Within DFT-r2SCAN, the (201) face of monoclinic radium nickel silicide (RaNiSi) (space group C2/m, monoclinic) (ISPIN = 1) is found to have an E_surf of 0.8 J/m^2.

The (111) surface of cubic BaF2 (space group Fm-3m) was studied in DFT-r2SCAN, where its E_surf equals 0.3 J/m^2. Experiment gives it a surface energy of 0.28 J/m² ((111) face, cleavage).

Within DFT-r2SCAN, the (0001) face of hexagonal calcium yttrium copper silicide (CaY2Cu3Si3) (space group P-6m2, hexagonal) (alternative slab cut) is found to have an E_surf of 1.3 J/m^2.

Within DFT-r2SCAN, the (110) face of tetragonal intermetallic BaIr2Al4 (space group I4/mcm, tetragonal) (alternative slab cut) is found to have an E_surf of 1.2 J/m^2.

Within r²SCAN+rVV10, the (110) face of cubic intermetallic LaZrRh2 (space group Pm-3m, cubic) is found to have an E_surf of 1.3 J/m^2.

The (101) face of tetragonal CsRb2BN2 (space group P42/mnm, tetragonal) (alternative slab cut) was studied in r²SCAN+rVV10 (remark: may be polar), where its E_surf equals 0.4 J/m^2.

Within DFT-PBE, the (0001) surface of ScAuSi (space group P-6m2) is found to have an E_surf of 1.3 J/m^2.

The (112) surface of ThV2Si2 (space group I4/mmm) was studied in DFT-r2SCAN, where its E_surf equals 1.8 J/m^2.

The (101) surface of Th2AuSi3 (space group Imm2) was studied in r²SCAN+rVV10, where its E_surf equals 1.6 J/m^2.

The (010) face of orthorhombic intermetallic Sc2Ni2Pb (space group Cmmm, orthorhombic) (ISPIN = 1) was studied in DFT-r2SCAN, where its E_surf equals 1.2 J/m^2.

Within DFT-PBE, the (001) face of tetragonal cesium iridium silicide (CsIr2Si2) (space group I4/mmm, tetragonal) is found to have an E_surf of 0.3 J/m^2.

Within DFT-PBE, the (101) face of tetragonal calcium antimonide (Ca2Sb) (space group I4/mmm, tetragonal) is found to have an E_surf of 0.6 J/m^2.

Within r²SCAN+rVV10, the (100) face of cubic lanthanum tin sulfide (La3SnS) (space group Pm-3m, cubic) is found to have an E_surf of 0.6 J/m^2.

Within DFT-PBE, the (211) face of antiperovskite Ca3AuN is found to have an E_surf of 0.7 J/m^2.

The (01-12) face of rhombohedral sodium bismuth chloride (NaBiCl6) (space group R-3, rhombohedral) was studied in vdW-DF3-opt2 (remark: may be polar), where its E_surf equals 0.1 J/m^2.

The (110) face of CsCl-type LaIn was studied in DFT-r2SCAN, where its E_surf equals 0.8 J/m^2.